DFT results

GGA-PBEsol gives moissanite-6H (silicon carbide) (started as P63mc (form 2)) an energy relative to the R3m structure of -0.16 meV/atom.